First-principles data

| crystal | symmetry | system | theory | remark | highest phonon wavenumber at q = 0 (without LO–TO splitting) [cm-1] |
|---|---|---|---|---|---|
| Cu₂ZnSi₂ | C2/m, no. 12 | - | PBEsol | without LO-TO splitting | 456 |
| Ta4Nb2C3 | P3m1 | - | PBEsol | without LO-TO splitting | 661 |
| full-Heusler VFe₂Al | - | - | LDA | without LO-TO splitting | 395 |
| Cd₄Sn₂S₃Se₃ | Cm, no. 8 | - | r2SCAN | without LO-TO splitting | 228 |
| Ti₃Cu₅ | Cmmm, no. 65 | - | MACE-MPA-0 (machine-learned potential) | without LO-TO splitting | 242 |
| Pb5S2SeTe2 | I4mm | - | PET-MAD-S 1.6 (machine-learned potential) | without LO-TO splitting | 216 |
| HgZnSe₂ | P6₃mc, no. 186 | - | PET-OMat-S (machine-learned potential) | without LO-TO splitting | 213 |
| Co4Cu3 | I4/mmm | - | EAM (force field) | without LO-TO splitting | 298 |
| CrIr₂ | C2/m, no. 12 | - | MACE-MPA-0 (machine-learned potential) | without LO-TO splitting | 243 |
| Cd₄Mn₆TeS₃Se₆ | Pm, no. 6 | - | MACE-MPA-0 (machine-learned potential) | without LO-TO splitting | 277 |
| KAg₃HfTe₄ | P4̄3m, no. 215 | - | r2SCAN | without LO-TO splitting | 208 |
| Cd₆Co | R3̄, no. 148 | - | HSE06 | doubtful; without LO-TO splitting | 126 |
| C4H7I2NS2 | Cc | +2.4% uniaxial strain along [010], other dimensions held | r2SCAN | without LO-TO splitting | 3154 |
| FrLiHgS₂ | I4̄m2, no. 119 | - | PBEsol | without LO-TO splitting | 301 |
| C₂H₂Cl₄ | P2₁/c, no. 14 | under 2 GPa | SevenNet-l3i5+D3(BJ) (machine-learned potential) | without LO-TO splitting | 3141 |
| PbFI | - | two-dimensional structure | PBEsol | without LO-TO splitting | 330 |
| Zr2Ni2GeSb | I-42d | - | MACE-MPA-0 (machine-learned potential) | without LO-TO splitting | 257 |
| MgSnH₆ | R3̄, no. 148 | - | PBEsol | without LO-TO splitting | 1714 |
| BeAg₂GeO₄ | I4̄, no. 82 | - | PBEsol | without LO-TO splitting | 774 |
| Cr₂Ni₂C | R3̄m, no. 166 | - | MACE-MPA-0 (machine-learned potential) | without LO-TO splitting | 596 |
| oxammite (C₂H₁₀N₂O₅) | - | under 4 GPa | HSE06+D3(BJ) | without LO-TO splitting | 3392 |
| BaAl₂GeO₆ | R3̄, no. 148 | - | MACE-MPA-0+D3(BJ) (machine-learned potential) | without LO-TO splitting | 625 |
| BaPtSi3 | I4mm | -4.5% biaxial strain in the (001) plane | HSE06 | doubtful: differences from other cells or methods may come from unequal k-meshes, smearings or other settings; without LO-TO splitting | 380 |
| Sr2UMgO6 | Fm-3m | - | PET-OMat-S (machine-learned potential) | without LO-TO splitting | 770 |